Simulation summary

Crystal & Symmetry & Functional & m*$_{DOS}$ (electrons) [m0] & Conduction band effective density of states N$_{c}$ at 300 K [per cm³] & Energy separation to the next conduction band of the same spin [eV] & m$_{h}$ [m0] & Effective hole mass in the layer plane [m0] & m*$_{DOS}$,h [m0] \\
\hline
C$_{20}$H$_{18}$N$_{4}$O$_{15}$P$_{2}$V$_{4}$ & #2 & r2SCAN+rVV10 & 20 & 2.2e+21 & 0.32 & 46 & 31 & 14 \\